DFT results

Q: What does DFT-PBEsol give for Hg2Zn3S4Se (space group Imm2) (+1.5% shear strain between [100] and [010])?
A: The calculated electronic band gap is 0.4 eV.

Q: What does HSE06@PBE give for SiC (silicon carbide) (space group #156) (shear strain of +1.12% between the [0001] and [1$\bar{1}$00] directions)?
A: The calculated electronic band gap is 2.6 eV.
As measured, unstrained SiC (4H, P63mc) has a band gap of 3.26 eV (300 K).